First-principles data

Task: estimate the RS-DDH result for aluminum monophosphide in P4_2/mnm, no. 136.
Answer: computed band-gap energy 2.5 eV
Experimentally, AlP (zinc blende, F-43m) has a band gap of 2.43 eV (298 K).

Task: estimate the PBEsol result for Sr3SeTe2 in Immm, no. 71.
Answer: orientationally averaged effective hole mass (harmonic average) 0.362 m0, Voigt–Reuss–Hill shear modulus 23.88 GPa, VRH-averaged elastic modulus E 59.32 GPa, isotropic Poisson ratio (VRH) 0.242 and speed of sound (longitudinal, polycrystalline) 3.795 km s⁻¹